DFT results

| Formula | Method | Result |
|---|---|---|
| Pm-3m KHgF3 (110) deposited on Fddd silver sulfate (011) | r2SCAN+rVV10 | work of separation 0.60 J/m²; shortest distance across 2.21 Å; interface dipole 0.05 eV |
| C2/c strontium dialuminate (100) deposited on P21/m hafnium triselenide (001) | r2SCAN+rVV10 | work of separation 0.31 J/m²; shortest distance across 2.93 Å; interface dipole -0.04 eV |
| P4/nmm HfSiS (001) deposited on P213 cobalt monosilicide (100) | r2SCAN+rVV10 | work of separation 0.86 J/m²; shortest distance across 2.19 Å; contact potential 0.09 eV |
| P42/mnm manganese(II) fluoride (100) deposited on R-3m AgScO2 (01-12) | r2SCAN+rVV10 | work of separation 0.95 J/m²; shortest distance across 2.03 Å; interface dipole 0.96 eV |
| P21/m ZrTe3(001) on P-6m2 NbN(10-11) | r2SCAN+rVV10 | work of separation 2.22 J/m²; shortest distance across 2.78 Å; contact potential 1.15 eV |
| P-4m2 AlInAs2(001) [zincblende (100)] on Fm-3m SrO(100) | r2SCAN+rVV10 | work of separation 0.82 J/m²; shortest distance across 2.19 Å; interface dipole 2.35 eV |
| I-42m Cu2ZnSiTe4(001) on P4/nmm LaSF(001) | r2SCAN+rVV10 | work of separation 0.91 J/m²; shortest distance across 2.41 Å; interface dipole -0.24 eV |
| R-3c calcium carbonate (0001) deposited on P6322 barium aluminate (0001) | r2SCAN+rVV10 | work of separation 1.63 J/m²; shortest distance across 1.84 Å; interface dipole 0.31 eV |